r2SCAN meta-GGA predicts that Ge$_{8}$S$_{2}$Se$_{5}$Te [Pm] (uniaxial strain ∥ [100]: +1%) has a hole effective mass (harmonic mean over directions) of 0.426 mₑ.
PW91 predicts that Cd$_{2}$CsF$_{6}$Rb [Fm-3m] (uniaxial strain ∥ [111]: -1%) (remark: doubtful) has a hole effective mass (harmonic mean over directions) of 1.017 mₑ.
DFT (PBE) gives MgCdZn2O4 [Amm2] (-0.75% uniaxial strain along [010]) a hole effective mass (harmonic mean over directions) of 0.531 mₑ, an elastic strain energy of 0.272 meV atom⁻¹ and an applied uniaxial stress (σ > 0 for tension) of -0.708 GPa.
r2SCAN+rVV10 predicts that Br$_{2}$CdO$_{2}$Zr [P4mm] (remark: doubtful) has a hole effective mass (harmonic mean over directions) of 1.562 mₑ.
r2SCAN meta-GGA gives Br$_{3}$Cl$_{3}$Cs$_{2}$Pb$_{2}$ [P-4m2] (P = 4 GPa) a hole effective mass (harmonic mean over directions) of 0.126 mₑ.
DFT (PBEsol) gives GaIn$_{3}$O$_{6}$ [R3] (under biaxial strain of +2.4% in the (11-20) plane) (remark: doubtful) a hole effective mass (harmonic mean over directions) of 2.364 mₑ.
PBE+D2 gives Mo2Se3Te [P3m1] (+2.4% biaxial strain in the (0001) plane, other dimensions held) a hole effective mass (harmonic mean over directions) of 0.934 mₑ.
DFT-LDA gives wurtzite FH$_{4}$N (remark: doubtful) a hole effective mass (harmonic mean over directions) of 5.115 mₑ.